Simulation summary

We ran r²SCAN on V3CP in Cmcm and found that its net spin moment is 0.00 μB/atom.

We ran r²SCAN on Ag2BiO4 in C2/c and found that its net spin moment is 0.00 μB/atom.